| Compound | Space group | System | Functional | Remark | Result |
|---|---|---|---|---|---|
| CdHg3SSeTe2 | Cm | - | DFT-PBEsol | - | G$_{Hill}$ 13.64 GPa; Hill-averaged Young's modulus 37.35 GPa; Poisson's ratio (Hill) 0.369; v$_{L}$ (polycrystal) 2.990 km/s; polycrystalline shear wave velocity 1.362 km/s; Debye temperature (elastic) 146.3 K |
| WCoCuAl | P4mm, no. 99 | - | WC | - | DOS within ~0.2 eV of E$_{F}$ 0.586 states/eV per atom; Fermi-surface average of v$_{F}$ 3.431 10⁵ m/s |
| TaNiCo$_{4}$ | F$\bar{4}$3m, no. 216 | - | r2SCAN+rVV10 | - | DOS within ~0.2 eV of E$_{F}$ 1.182 states/eV per atom; spin polarisation near the Fermi level -59.72 %; maximum site-projected spin moment 1.729 μB |
| BeCdGeO$_{4}$ | I$\bar{4}$, no. 82 | - | DFT-r2SCAN | - | static dielectric constant 8.1 |
| BiSbAs2 | R3m | +1% uniaxial strain along [1-100], other dimensions held | r2SCAN+D3(BJ) | without LO-TO splitting | highest-frequency Γ mode without LO–TO splitting 217 cm^-1 |
| Rh$_{4}$Bi$_{4}$Se$_{3}$S | R3, no. 146 | +0.8% uniaxial strain along [11-20] | PET-OMAD-S (machine-learned potential) | - | lowest zone-center optical phonon frequency (negative if imaginary) 71.27 cm^-1 |
| Au$_{2}$Ag | I4/mmm, no. 139 | - | AM05 | - | formation energy -0.02 eV per atom |
| ZrSn$_{2}$S$_{5}$Se | P3m1, no. 156 | - | rVV10 | - | average volume per atom 23.9 Å³/atom |
| TiIr | Pnma | - | DFT-r2SCAN | - | resistivity ρ at 300 K 52.7 micro-ohm cm |
| Tl2BaCd2O4 | C2/m | - | DFT-r2SCAN | - | electron effective mass 0.44 m_0 |
| Fe$_{2}$Pt$_{2}$Al | C2/m, no. 12 | - | TASK | - | DOS within ~0.2 eV of E$_{F}$ 0.498 states/eV per atom; spin polarisation near the Fermi level -41.28 %; maximum site-projected spin moment 3.171 μB |
| Ta$_{2}$WMo$_{3}$ | Amm2, no. 38 | - | DFT-PBEsol | - | formation energy -0.09 eV per atom |